{"compound": "w-aluminium nitride", "system": "Y–N complex (Y_Al–N_i), charge +2, spin 1/2, about C1 symmetry, nucleus: N with 1 N at 1.19 Å, 2 Al at 1.96 to 2.00 Å and 1 Y at 2.42 Å, part of the defect, 1.19 Å from the atom with the most spin", "method": "DD-PBE0 on HSE06 geometries", "¹⁴N isotropic hyperfine coupling constant [MHz]": 1.46, "¹⁴N anisotropic hyperfine constant b (A∥ = a + 2b) [MHz]": 17.0, "¹⁴N quadrupole coupling constant e²qQ/h [MHz]": 3.37, "net unpaired spin inside the atomic Voronoi polyhedron [electrons]": 0.280}
{"compound": "hexagonal gallium(III) nitride", "system": "S–vacancy complex (S_N–V_Ga), charge -1, spin 1/2, about C1 symmetry, nucleus: N with 4 Ga at 1.95 to 1.96 Å, 2.97 Å from the atom with the most spin", "method": "DFT-HSE06", "¹⁴N isotropic hyperfine coupling constant [MHz]": 5.49, "¹⁴N anisotropic hyperfine constant b (A∥ = a + 2b) [MHz]": 2.08, "¹⁴N quadrupole coupling constant e²qQ/h [MHz]": -0.07, "net unpaired spin inside the atomic Voronoi polyhedron [electrons]": 0.036, "net s-electron spin within the atom's projector augmented-wave sphere [electrons]": 0.002, "p contribution to the site's PAW-sphere spin magnetisation [electrons]": 0.026}
{"compound": "cubic boron nitride", "system": "Cu at the B position, charge +1, spin 3/2, about Td symmetry, nucleus: N with 3 B at 1.54 Å and 1 Cu at 1.80 Å, 1.8 Å from the atom with the most spin, mean of 4 alike", "method": "DFT-HSE06", "¹⁴N isotropic hyperfine coupling constant [MHz]": 6.30, "¹⁴N anisotropic hyperfine constant b (A∥ = a + 2b) [MHz]": 6.75, "¹⁴N quadrupole coupling constant e²qQ/h [MHz]": 1.39, "electric field gradient asymmetry parameter": 0.00, "net unpaired spin inside the atomic Voronoi polyhedron [electrons]": 0.380, "net s-electron spin within the atom's projector augmented-wave sphere [electrons]": 0.012}
{"compound": "sinoite (disilicon dinitride oxide)", "system": "N–N complex (N_O–N_O), charge +1, spin 1/2, about Cs symmetry, nucleus: N with 1 N at 1.37 Å and 2 Si at 1.84 Å, part of the defect, 1.37 Å from the atom with the most spin", "method": "DD-PBE0 on HSE06 geometries", "¹⁴N isotropic hyperfine coupling constant [MHz]": 19.5, "¹⁴N anisotropic hyperfine constant b (A∥ = a + 2b) [MHz]": 21.7, "¹⁴N quadrupole coupling constant e²qQ/h [MHz]": 3.78, "net unpaired spin inside the atomic Voronoi polyhedron [electrons]": 0.404}
{"compound": "beta-trisilicon tetranitride", "system": "Cd at the Si position, charge 0, spin 1, about Cs symmetry, nucleus: N with 3 Si at 1.72 to 1.73 Å, 4.8 Å from the atom with the most spin, mean of 2 alike", "method": "PBEsol on HSE06 geometries", "¹⁴N isotropic hyperfine coupling constant [MHz]": 0.90, "¹⁴N anisotropic hyperfine constant b (A∥ = a + 2b) [MHz]": 1.49, "¹⁴N quadrupole coupling constant e²qQ/h [MHz]": -1.83, "net unpaired spin inside the atomic Voronoi polyhedron [electrons]": 0.057}